When Co at the Σ7 (321)[-111] symmetric tilt grain boundary in fcc Ir (substituting for Ir 3.5 Å from the boundary plane, one solute atom per 0.83 nm²) is calculated with r2SCAN (remark: this method missed its lab check), the segregation energy from a substitutional site in bulk Ir (negative if bound) is -0.06 eV.